DFT results

According to scalar-relativistic ωB97M-V, a two-atom system of uncharged Ne and Os in free space (state: lowest found, energy reference: free atoms) (remark: not checked against measurements) has a two-body interaction energy at 0.25 Å separation of 7267.0 eV, a two-body interaction energy at 0.3 Å separation of 4653.4 eV, a two-body interaction energy at 0.35 Å separation of 3098.6 eV, a two-body interaction energy at 0.4 Å separation of 2149.3 eV, a two-body interaction energy at 0.45 Å separation of 1536.5 eV and a two-body interaction energy at 0.5 Å separation of 1117.3 eV.
At the scalar-relativistic ωB97M-V level, a two-atom system of uncharged H and S in free space (state: lowest found, energy reference: free atoms) (remark: not checked against measurements) shows a two-body interaction energy at 0.6 Å separation of 33.38 eV, a two-body interaction energy at 0.7 Å separation of 17.36 eV, a two-body interaction energy at 0.8 Å separation of 7.861 eV, a two-body interaction energy at 0.9 Å separation of 2.289 eV, a two-body interaction energy at 1 Å separation of -0.907 eV and a two-body interaction energy at 1.1 Å separation of -2.653 eV.